DFT results

Compound & Symmetry & Case & Theory & Result \\
\hline
Au2CsGe8Rb5 & #25 & -0.8% (001) biaxial strain & DFT-PBEsol & longest Cs bond length in the first coordination shell 3.974 Å; perpendicular strain ε⊥ along the (001) normal 0.197 % \\
Br3Cs2I3Pb2 & #47 & P = 1 GPa & DFT-PBEsol & longest Cs bond length in the first coordination shell 4.388 Å; volumetric change -4.595 % \\
CsCdClI2 & Pmmm & -0.5% biaxial strain in the (010) plane & DFT-PBE & longest Cs bond length in the first coordination shell 4.464 Å; perpendicular strain ε⊥ along the (010) normal 0.291 % \\
Cs2TeSe2 & Cmc21 & - & DFT-PBE & longest Cs bond length in the first coordination shell 4.235 Å \\